First-principles data

formula	space group	system	functional	conduction band minimum below the vacuum level [eV]
AsIrTe	-	(010)-oriented slab, around 12 angstroms thick, outermost tellurium swapped out for selenium	optB86b-vdW	4.77
KN3(10-10) slab	R-3m, #166	10.7 Å thick film	LAK	1.48
LaO3Y(10-11) slab	R-3, #148	9.8 Å thick film	HSE06 hybrid DFT	0.96
Ce2N2Se(11-20) slab	P-3m1, #164	3.9 Å thick film	HSE06 hybrid DFT	2.54